Ti5Zr3Si4 (Pm); TM (remark: doubtful: it includes the strain energy of another functional's geometry); energy of mixing from Zr2Si and Ti2Si in the I4/mcm structure 45.21 meV/atom